First-principles data

According to r²SCAN, interstitial Nb (Nbᵢ) in N₅Ta₄ (I4/m) (remark: not checked against measurements) has a solution energy (against bulk Nb) of 0.57 eV.

According to PBEsol on r²SCAN geometries, a substitutional K impurity at the Si site (K_Si) in nickel disilicide (Fm3̄m) (chemical potentials bounded by the elemental phases or spontaneous vacancy formation, competing compounds not considered) (remark: not checked against measurements) has a solution energy (Ni-rich, K from bulk K) of 3.73 eV and a solution energy (Si-rich, K from bulk K) of 4.41 eV.

At the LAK ΔSCF on r²SCAN geometries level, a Zn atom (with a share of the trapped electrons; neighbours O at 1.86, 1.92 and 1.93 Å; nearest metal Zn at 2.81 Å; 3.41 Å from the defect) at an O vacancy (charge 0; the missing O was bonded to 4 Zn; nearest metals Zn at 1.6 Å, Zn at 1.7 Å, Zn at 1.8 Å, Zn at 2.0 Å and Zn at 3.4 Å) in amorphous In-Zn oxide (In:Zn = 1:5) (remark: not checked against measurements; a learned potential made the glass) shows a core-level Zn 2p binding-energy shift (relative to its element's mean in the defect-free film) of 0.54 eV.

At the r²SCAN on HSE06 geometries level, a substitutional Ti impurity at the Ga site (Ti_Ga) in gallium(III) phosphide (charge -1, spin 1, about Td symmetry, nucleus: P with 3 Ga at 2.33 Å and 1 Ti at 2.45 Å, 2.45 Å from the atom with the most spin, mean of 4 alike) (remark: the isotropic part lacks core polarization) shows an isotropic ³¹P hyperfine coupling a of -47.8 MHz and an axial ³¹P hyperfine coupling b (A∥ = a + 2b) of -1.33 MHz.

According to HSE06 on r²SCAN+rVV10 geometries, tetragonal (P42/nmc) HfO2 with Ba on 3.12% of the cation sites and Mo on 3.12% of the cation sites (stress-free, one quasi-random Hf30BaMoO64 cell) (remark: not checked against measurements) has a highest filled level relative to the polar Pca21 phase's (aligned at the anions) of -0.30 eV and a lowest empty level relative to the polar Pca21 phase's (aligned at the anions) of 0.51 eV.

According to RPBE//rev-vdW-DF2, ZrCl₄ on Al-terminated D0₂₃-ZrAl₃(110) (remark: the same calculation in rev-vdW-DF2 missed its lab check on binding energies) has a harmonic free energy of adsorption at 10 Pa (200 °C) of 0.26 eV, a harmonic free energy of adsorption at 10 Pa (300 °C) of 0.53 eV and a harmonic free energy of adsorption at 10 Pa (400 °C) of 0.80 eV.

According to r²SCAN+rVV10, tetragonal SrTiO₃(001) with TiO₂ termination, initially bare, after uptake of 0.8 HF/nm² (1.21 nm² slab cell) has a mean Bader charge (added H bonded to 1 O) of 0.59 e and a mean H-O bond length (added H bonded to 1 O) of 0.969 Å.

At the r²SCAN+rVV10 level, the reaction Si* + 4 iPrOH(g) → Si vacancy holding 4 H + Si(OiPr)4(g) at a top Si atom (originally bonded to 4 O) on a-SiO₂ with 1.4 free OH/nm² (1.45 nm² slab cell) (remark: this method missed its lab check on which materials etch; a state may be metastable; another Si also takes a fifth neighbour, which the equation doesn't show; one patch of a glass that a learned potential made; the site is in a strained three-membered ring; the surface is metastable, as it has a lower form) shows an overall reaction energy per atom removed of -2.72 eV.

At the DD-PBE0 on HSE06 geometries level, a substitutional S impurity at the O site (S_O) in ordered Hf₀.₅Zr₀.₅O₂ (Pc) (polar orthorhombic phase, Hf and Zr in alternate (001) planes, charge +1, spin 1/2, on the O site with 2 Hf and 1 Zr at a mean 2.11 Å, about C1 symmetry, nucleus: O with 2 Zr at 2.05 to 2.14 Å and 1 Hf at 2.14 Å, 3.02 Å from the atom with the most spin) (remark: this charge is never the stable one) shows an isotropic ¹⁷O hyperfine coupling a of -6.11 MHz, an axial ¹⁷O hyperfine coupling b (A∥ = a + 2b) of -3.05 MHz, a quadrupole coupling eQVzz/h of ¹⁷O of 2.11 MHz and a net spin on the atom (in its Voronoi cell) of 0.018 electrons.

At the HSE06 on r²SCAN geometries level, an O atom (bonded to 2 Ga and 1 Zn; to 2 Ga and 2 Zn without the defect; 2.37 Å from the defect) at an O vacancy holding one H (charge +1; as H on metal; the missing O was bonded to 1 In, 2 Ga and 1 Zn; nearest metals Ga at 1.8 Å, Zn at 1.8 Å, In at 2.2 Å, Ga at 2.9 Å and In at 3.7 Å) in amorphous In-Ga-Zn-O (In:Ga:Zn = 2:1:1) (remark: such values missed their lab check; a learned potential made the glass) shows a quadrupole coupling C_Q of ¹⁷O of 5.23 MHz.

According to r²SCAN+rVV10 on rev-vdW-DF2 geometries, an ordered monolayer of the sulfonic acid C8H18O3S (R-SO3H → RSO3* + H*, R = octyl, H* on a surface anion) on bare m-ZrO₂(001) surface (molecular coverage 2.48 nm⁻², 2 per periodic cell) (remark: not checked against measurements; the surface may rebuild to a lower form; includes a rearrangement of the surface) has a reaction energy per molecule (from the uncoated surface and the gas, negative if favourable) of -3.69 eV.

According to r²SCAN+rVV10, the etch step (*Si)(*SiH)2Si(NH2) + H2O(g) → (*Si)(*SiH)Si(NH2)(OH) + *SiH2 (H2O breaking the Si-Si chain bond) on H-covered Si(110) with one adatom bound to each topmost Si (A_cell = 1.25 nm²) (remark: not checked against measurements) has an adsorption energy before reaction (negative if bound) of -0.30 eV, a reaction energy (from the separated reactants to the product) of 0.32 eV and a reaction energy (from the separated reactants to the product, at the best site found) of 0.27 eV.

At the LAK on r²SCAN geometries level, an O atom (bonded to 1 In, 1 Ga and 1 Zn at 1.88 to 2.21 Å) in amorphous In-Ga-Zn-O (In:Ga:Zn = 1:3:2) (pristine structure from quench run 6) (remark: such values missed their lab check; a learned potential made the glass) shows a quadrupole coupling C_Q of ¹⁷O of -3.43 MHz.

At the r²SCAN molecular dynamics level, one impact of a neutral 25 eV He atom on clean W(100) surface (θ = 0°, trajectory passing 1.86 Å from one outermost W and 1.99 Å from a second outermost W, substrate at 0 K) (remark: one trajectory, not a mean) shows a kinetic energy of the atoms that stay (at the run's end, after 463 fs) of 4.99 eV, a gain in potential energy (at the run's end, after 463 fs) of 12.04 eV and an energy carried off by the damping that stands for the surrounding solid (at the run's end, after 463 fs) of 8.24 eV.

According to harmonic transition-state theory on RPBE//rev-vdW-DF2, Al(CH₃)₂Cl* → Al(CH₃)₂* + Cl* on Al/Ni-terminated NiAl(110) with 3.0 EtCp/nm² preadsorbed (slab cell with a surface area of 1.64 nm²) (remark: it may split as it lands; getting through the layer probably has a higher barrier; may be too fast, as any rise to the separated fragments isn't counted; the reactant is unbound in this method, so this means little) has a log10 of the forward rate constant in s⁻¹ (200 °C) of -1.1, a log10 of the forward rate constant in s⁻¹ (300 °C) of 1.1 and a log10 of the forward rate constant in s⁻¹ (400 °C) of 2.7.

According to ωB97M-V/SMD//B3LYP-D4, the OH⁻-mediated scission of the Si-O bond in Si(OH)₂F-OH, in water (with 3 extra explicit water molecules and 1 M etchant, via an associative route) (remark: this method missed its lab check) has a Gibbs energy of the reactant complex relative to the separated reactants (25 °C) of -24.8 kJ/mol, a Gibbs energy of the first transition state relative to the separated reactants (Si-O forms, 25 °C) of 23.2 kJ/mol, a Gibbs energy of the intermediate relative to the separated reactants (adduct, 25 °C) of -21.2 kJ/mol, a Gibbs energy of the second transition state relative to the separated reactants (Si-O breaks and 2 H transfers, 25 °C) of 24.7 kJ/mol and a Gibbs energy of the product complex relative to the separated reactants (25 °C) of -25.0 kJ/mol.

According to DD-r²SCAN, interstitial Ni in alpha-Al2O3 (R-3c) (net spin 0 μB at charge 0 and 1 μB at charge -1) (remark: one charge is never the lowest (negative U); such values missed their lab check) has a relaxation energy (charge 0, from the geometry of charge -1) of 1.99 eV, a Huang Rhys factor (charge 0, from the geometry of charge -1) of 55, an effective phonon energy (charge 0, along the 0/-1 configuration coordinate) of 31 meV, an effective phonon energy (charge -1, along the 0/-1 configuration coordinate) of 34 meV and an emission width at 0 K (hole capture at charge -1) of 0.68 eV.

At the r²SCAN on HSE06 geometries level, a Na substitutional (Na_C) in cubic diamond (carbon) (charge -2, spin 1/2, about C3v symmetry, nucleus: Na with 12 C at 1.86 to 2.57 Å, part of the defect, 1.86 Å from the atom with the most spin) shows a quadrupole coupling eQVzz/h of ²³Na of 8.86 MHz and a net spin on the atom (in its Voronoi cell) of 0.051 electrons.

At the transition-state theory on r²SCAN+rVV10 level, a single Pd adatom at a B step (with a triangular microfacet) of Ag(111) (remark: this method missed its lab check on barriers; only a scale, as the barrier is under 3 kT) shows a rate per path of hopping on the terrace (25 °C) of 3.7e+11 s⁻¹, a rate per path of hopping on the terrace (100 °C) of 5.1e+11 s⁻¹, a rate per path of hopping on the terrace (250 °C) of 7.5e+11 s⁻¹ and a rate per path of hopping on the terrace (400 °C) of 9.2e+11 s⁻¹.

According to HSE06, N on C's site next to a vacancy of Si in 3C-SiC (F-43m) (3C polytype, charge -1, spin 1, about C3v symmetry, nucleus: C with 3 Si at 1.82 to 1.83 Å, with the most spin, mean of 3 alike) has an isotropic ¹³C hyperfine coupling a of 67.7 MHz, an axial ¹³C hyperfine coupling b (A∥ = a + 2b) of 23.3 MHz, a net spin on the atom (in its Voronoi cell) of 0.536 electrons, a net s spin on the atom (in its PAW sphere) of 0.028 electrons and a net p spin on the atom (in its PAW sphere) of 0.269 electrons.

According to rev-vdW-DF2, an ordered monolayer of the amine C8H19N (R-NH2 → RNH2*, R = octyl) on bare WC(0001), ending in W (4.55 molecules per nm², 1 per cell) has a number of gauche bonds in the tails of 0 per cell, a mean number of bonds to the surface of 1 per molecule and a bond length from the molecule's N to the surface's W of 2.33 Å.

According to RPBE, a single adatom of Zn at a step of type A (square microfacet) on Ru(0001) has an energy at the step's foot relative to the terrace of -0.716 eV.

At the r²SCAN+rVV10 level, BCl₃ on clean Cu(110) (molecular adsorbate, areal density 0.93 nm⁻²) shows a deformation energy of the surface of 0.08 eV, a deformation energy of the adsorbate of 1.94 eV, an interaction energy of the deformed adsorbate and surface of -3.41 eV, a nonlocal dispersion term of the adsorption energy of -0.46 eV, a zero-point energy change on adsorption of -0.02 eV and a highest harmonic wavenumber of the adsorbate of 649 cm-1.

According to LAK with a full core hole on r²SCAN geometries, an O atom (neighbours Zn at 2.05 Å (which has 4 O), In at 2.12 Å (6 O), In at 2.15 Å (5 O), In at 2.31 Å (7 O)) in amorphous ternary oxide containing indium and zinc in a mole ratio of 1 to 1 (pristine structure from quench run 7, 1 eV line broadening, absolute energy scale set by the measured peak of ZnO) (remark: not checked against measurements; a learned potential made the glass) has a peak cross-section of the O K-edge absorption (1st of 3 peaks) of 0.92 Mb, a peak cross-section of the O K-edge absorption (2nd of 3 peaks) of 0.74 Mb and a peak cross-section of the O K-edge absorption (3rd of 3 peaks) of 0.36 Mb.

According to r²SCAN+rVV10, a surface F atom (bonded to Al; accepting an H bond from N; 0.1 Å below the adsorbate-free surface's top heavy atom; F-Al 1.67 Å; one of 3 alike) beside intact adsorbed NH3 on F/AlN(0001) at θ = 0.75 F per surface Al (θ = 1.00 nm⁻²) (remark: the slab has an unscreened polarization field; a bond of the surface opens) has a hydrogen-bond length from H to its acceptor (accepted from N) of 1.94 Å.

At the PBEsol on HSE06 geometries level, a Sc–W defect pair (Sc_Hf–W_Hf) in monoclinic hafnia (charge 0, spin 1/2, about C1 symmetry, nucleus: W with 7 O at 1.90 to 2.22 Å, part of the defect and with the most spin) shows a net spin on the atom (in its Voronoi cell) of 0.693 electrons.

At the RPBE on r²SCAN geometries level, an extra V atom in amorphous Ta40W35Si25 (relaxed from the largest voids, mean over sites) (remark: not checked against measurements; a learned potential made the glass; the glass settled further at some sites) shows a solution energy (against bulk V) of 0.57 eV.

At the RPBE//r²SCAN+rVV10 level, the reaction N2H4 → NH2* + NH2* (dissociative adsorption) on Ni(111) clean surface (in-plane supercell area 0.83 nm²) (remark: not checked against measurements) shows an adsorption energy before reaction (negative if bound) of -0.34 eV and a reaction energy (from the separated reactants to the product) of -1.66 eV.

At the HSE06 level, a vacant O site (Va_O) in rutile germania (total magnetic moment 1 μB for q = +1 and 0 μB for q = 0) (remark: one charge is never the lowest (negative U); from an extrapolated curve; such barriers missed their lab check, and real ones can be far lower) shows a classical capture barrier from the configuration-coordinate curves (electron capture at charge +1) of 0.00 eV.

At the PBE0-D3(BJ)//ωB97X-D3(BJ) level, the precursor complex in the gas-phase ligand metathesis of SiH₃Br with AlH₃ giving SiH₄ and AlH₂Br (calculated as a singlet) (remark: not checked against measurements) shows an enthalpy at 298 K relative to the separated reactants of -37.6 kJ/mol.

According to ωB97M-V//ωB97X-D3(BJ), the gas-phase dissociative ionization e⁻ + NbCl4(OtBu) → NbCl4⁺ + OtBu + 2 e⁻ (remark: not checked against measurements) has a thermochemical threshold energy at 0 K of 11.27 eV.

At the r²SCAN+rVV10 level, one NH3 molecule in Si₄O₅N₂ glass (at one cell's bottleneck, in a ring of 7 Si, 3 N and 4 O atoms, centred 1.95 Å from the nearest atom of the undisturbed glass, closest contact H to O 2.32 Å) (remark: a learned potential made the glass) shows a length of the hop over the barrier of 2.2 Å, a largest net move of an atom of the glass in the hop over the barrier of 0.7 Å, a barrier of that single hop from its shallower side (at coarser settings) of 0.35 eV and a barrier of that single hop from its deeper side (at coarser settings) of 0.37 eV.